Calculated properties

cubic V₃Si (Fm3̄m); DFT-r2SCAN; density of states within about 0.4 eV of the Fermi level 1.005 states/eV per atom
tetragonal Sc₂HfZr₅N₈ (I4/mmm); rev-vdW-DF2; density of states within about 0.4 eV of the Fermi level 0.305 states/eV per atom
tetragonal RhPd₂In₄ (I4/mmm), neutral carbon interstitial (Cᵢ), calculated in a cell of 28 atoms; optB88-vdW; density of states within about 0.4 eV of the Fermi level 0.458 states/eV per atom
monoclinic La₅Sn₂O₁₂ (C2/m); DFT (LDA); density of states within about 0.4 eV of the Fermi level 0.795 states/eV per atom
orthorhombic Ba₂Au₃SnSb₄ (C222), yttrium atom occupying a barium lattice site (Y_Ba), site fraction 1/6; SOGGA11; density of states within about 0.4 eV of the Fermi level 0.320 states/eV per atom
orthorhombic Mn₄BrClI₁₀ (Imm2); vdW-DF-cx; density of states within about 0.4 eV of the Fermi level 0.670 states/eV per atom; spin polarisation near the Fermi level 77.15 %; largest spin moment on one atom 3.961 μB
Pd3In (P63/mmc); DFT-PBEsol; density of states within about 0.4 eV of the Fermi level 0.846 states/eV per atom
cubic RuPd₇ (Fm3̄m), nickel atom occupying a ruthenium lattice site (Ni_Ru), site fraction 1/4; HISS; density of states within about 0.4 eV of the Fermi level 0.980 states/eV per atom
hcp Ru (P6₃/mmc); DFT (LDA); density of states within about 0.4 eV of the Fermi level 0.820 states/eV per atom
orthorhombic ScMoNi₆ (Pmm2); r2SCAN+rVV10; density of states within about 0.4 eV of the Fermi level 0.803 states/eV per atom
W (Im-3m), Y substituting for W, 1 in 32; HISS; density of states within about 0.4 eV of the Fermi level 0.272 states/eV per atom
cubic TiV₂Mo (F4̄3m); DFT (LDA); density of states within about 0.4 eV of the Fermi level 1.661 states/eV per atom
trigonal Sr₉In₃O₂ (P3̄m1), neutral indium on the strontium site (In_Sr) (12-fold site), calculated in a cell of 28 atoms; DFT-HSE06; density of states within about 0.4 eV of the Fermi level 0.636 states/eV per atom
monoclinic Ba₂Ir₃O₈ (C2/m); DFT-PBEsol; density of states within about 0.4 eV of the Fermi level 0.458 states/eV per atom; shear modulus (Hill average) 33.53 GPa; Young's modulus (Hill average) 92.12 GPa; Poisson's ratio (Hill average) 0.374; longitudinal speed of sound in a polycrystal 4.440 km/s; transverse speed of sound in a polycrystal 1.994 km/s
hexagonal-diamond Ge; DFT (LDA); density of states within about 0.4 eV of the Fermi level 0.074 states/eV per atom
tetragonal YB₄ (P4/mbm); HSE12s; density of states within about 0.4 eV of the Fermi level 0.097 states/eV per atom